Computed values

Formula  System  Method  Remark  Core-level C 1s binding-energy shift (relative to C bonded to 2 H, O and C in gaseous APTES) [eV]
dried amorphous SiO$_2$ substrate with exposed, strained silicon sites and 1.4 × 10¹⁴ free OH groups per cm²  C atom (bonded to 2 H, O and C; one of 3 alike) of intact adsorbed (3-aminopropyl)triethoxysilane, surface concentration Γ = 0.69 nm⁻²  PBEsol ΔSCF on r²SCAN+rVV10 geometries  not checked against measurements; one small patch, and a learned potential made the glass; the surface is metastable, as it has a lower form  0.69